| formula | case | functional | remark | result |
|---|---|---|---|---|
| amorphous In-Zn-O with In:Zn = 1:2 | In atom (bonded to 6 O at 2.08 to 2.42 Å), defect-free, quenched sample 4 | r2SCAN with semicore states | such values missed their lab check, which had only other elements; a learned potential made the glass | ¹¹⁵In quadrupolar coupling constant C_Q -151 MHz |
| In-Ga-Zn oxide (amorphous, 3:2:1 metal atomic ratio) | In atom (bonded to 5 O; 3.52 Å from the defect) at an O vacancy holding one H (charge +1; as H on metal; the missing O was bonded to 3 In; nearest metals In at 2.0 Å, In at 2.5 Å, In at 3.2 Å, In at 3.3 Å and Ga at 3.5 Å) | r²SCAN | such values missed their lab check, which had only other elements; a learned potential made the glass | ¹¹⁵In quadrupolar coupling constant C_Q -127 MHz; asymmetry η_Q of the quadrupole coupling tensor 0.65 |
| In-Ga-Zn oxide (amorphous, 10:1:1 metal atomic ratio) | In atom (bonded to 5 O at 2.12 to 2.25 Å), defect-free, quenched sample 5 | r2SCAN with semicore states | such values missed their lab check, which had only other elements; a learned potential made the glass | ¹¹⁵In quadrupolar coupling constant C_Q -143 MHz |
| amorphous In-Zn-O with In:Zn = 5:1 | In atom (bonded to 6 O at 2.10 to 2.44 Å), defect-free, quenched sample 4 | r2SCAN with semicore states | such values missed their lab check, which had only other elements; a learned potential made the glass | ¹¹⁵In quadrupolar coupling constant C_Q 207 MHz |
| In-Ga-Zn oxide (amorphous, 3:1:1 metal atomic ratio) | In atom (bonded to 5 O; 3.51 Å from the defect) at an O vacancy with one H 3.9 Å away (charge +1; as H on metal; the missing O was bonded to 1 In and 3 Zn; the metals nearest to the vacant site are Zn at 2.0 Å, Zn at 2.1 Å, Zn at 2.4 Å, In at 2.5 Å and In at 3.0 Å) | r²SCAN | such values missed their lab check, which had only other elements; a learned potential made the glass; the sign means little, as η is near 1 | ¹¹⁵In quadrupolar coupling constant C_Q 150 MHz; asymmetry η_Q of the quadrupole coupling tensor 0.93 |
| amorphous In-Ga-O with In:Ga = 3:1 | In atom (bonded to 5 O; 2.56 Å from the defect) at interstitial H (charge +1; as a hydroxyl; nearest metals In at 2.6 Å, Ga at 2.6 Å, Ga at 2.7 Å, In at 2.9 Å and In at 2.9 Å) | LAK on r2SCAN geometries | such values missed their lab check, which had only other elements; a learned potential made the glass | ¹¹⁵In quadrupolar coupling constant C_Q 177 MHz |
| In-Ga-Zn oxide (amorphous, 2:1:2 metal atomic ratio) | In atom (bonded to 5 O and 1 H; to 5 O without the defect; 2.22 Å from the defect) at interstitial H (charge -1; as H on metal; nearest metals In at 1.8 Å, In at 2.2 Å, Ga at 2.7 Å, Zn at 2.8 Å and Ga at 2.9 Å) | LAK on r2SCAN geometries | such values missed their lab check, which had only other elements; a learned potential made the glass; usually not the lowest form at this charge | ¹¹⁵In quadrupolar coupling constant C_Q -121 MHz |
| In-Ga-Zn oxide (amorphous, 1:1:2 metal atomic ratio) | In atom (bonded to 5 O at 2.08 to 2.23 Å), defect-free, quenched sample 8 | LAK on r2SCAN geometries | such values missed their lab check, which had only other elements; a learned potential made the glass | ¹¹⁵In quadrupolar coupling constant C_Q -230 MHz |
| amorphous In-Ga-O with In:Ga = 1:1 | In atom (bonded to 6 O; 2.87 Å from the defect) at interstitial H (charge +1; as a hydroxyl; nearest metals Ga at 2.3 Å, Ga at 2.4 Å, Ga at 2.7 Å, Ga at 2.8 Å and In at 2.9 Å) | HSE06 on r2SCAN geometries | such values missed their lab check, which had only other elements; a learned potential made the glass | ¹¹⁵In quadrupolar coupling constant C_Q 161 MHz |
| amorphous In-Ga oxide (In:Ga = 2:1) | In atom (bonded to 6 O; to 5 O without the defect; 2.47 Å from the defect) at interstitial H (charge +1; as a hydroxyl; nearest metals In at 2.5 Å, In at 2.6 Å, In at 2.7 Å, In at 2.7 Å and Ga at 3.2 Å) | HSE06 on r2SCAN geometries | such values missed their lab check, which had only other elements; a learned potential made the glass | ¹¹⁵In quadrupolar coupling constant C_Q 268 MHz |
| amorphous In-Ga-Zn oxide (In:Ga:Zn = 4:1:1) | In atom (bonded to 6 O; 3.34 Å from the defect) at interstitial H (charge +1; as a hydroxyl; nearest metals Ga at 2.6 Å, In at 2.6 Å, In at 2.8 Å, In at 3.0 Å and In at 3.3 Å) | LAK on r2SCAN geometries | such values missed their lab check, which had only other elements; a learned potential made the glass; the structure isn't a minimum in HSE06; includes a lasting rearrangement of the glass | ¹¹⁵In quadrupolar coupling constant C_Q 101 MHz |
| amorphous In-Zn-O with In:Zn = 1:1 | In atom (bonded to 5 O; to 4 O without the defect; 2.53 Å from the defect) at an O vacancy holding two H (charge +2; as one H on metal and a hydroxyl; the missing O was bonded to 3 In; nearest metals In at 1.9 Å, In at 2.3 Å, In at 2.7 Å, Zn at 3.3 Å and Zn at 3.4 Å) | r²SCAN | such values missed their lab check, which had only other elements; a learned potential made the glass; includes a lasting rearrangement of the glass | ¹¹⁵In quadrupolar coupling constant C_Q -273 MHz; asymmetry η_Q of the quadrupole coupling tensor 0.10 |
| amorphous In-Ga-O with In:Ga = 1:2 | In atom (bonded to 6 O; 3.70 Å from the defect) at interstitial H (charge -1; as a hydroxyl; nearest metals Ga at 2.5 Å, Ga at 2.6 Å, In at 2.7 Å, In at 3.2 Å and Ga at 3.2 Å) | HSE06 on r2SCAN geometries | such values missed their lab check, which had only other elements; a learned potential made the glass; metals trap two of the electrons, and in HSE06 such forms are almost never as stable as charge +1 | ¹¹⁵In quadrupolar coupling constant C_Q -139 MHz |
| amorphous In-Zn oxide (In:Zn = 1:3) | In atom (bonded to 5 O at 2.09 to 2.22 Å), defect-free, quenched sample 7 | LAK on r2SCAN geometries | such values missed their lab check, which had only other elements; a learned potential made the glass | ¹¹⁵In quadrupolar coupling constant C_Q 148 MHz |
| amorphous In2O3 | In atom (bonded to 6 O; 3.59 Å from the defect) at an O vacancy holding one H (charge +1; as H on metal; the missing O was bonded to 4 In; nearest metals In at 1.9 Å, In at 2.2 Å, In at 2.2 Å, In at 2.7 Å and In at 3.4 Å) | HSE06 on r2SCAN geometries | such values missed their lab check, which had only other elements; a learned potential made the glass; the sign means little, as η is near 1 | ¹¹⁵In quadrupolar coupling constant C_Q 136 MHz |
| In-Ga-Zn oxide (amorphous, 2:3:1 metal atomic ratio) | In atom (bonded to 6 O; 3.92 Å from the defect) at an O vacancy holding one H (charge -1; as H on metal; the missing O was bonded to 1 In, 1 Ga and 2 Zn; nearest metals Zn at 1.8 Å, Zn at 1.9 Å, Ga at 2.1 Å, In at 2.4 Å and In at 3.4 Å) | r²SCAN | such values missed their lab check, which had only other elements; a learned potential made the glass; metals trap two of the electrons, and in HSE06 such forms are almost never as stable as charge +1; the sign means little, as η is near 1 | ¹¹⁵In quadrupolar coupling constant C_Q -286 MHz; asymmetry η_Q of the quadrupole coupling tensor 0.90 |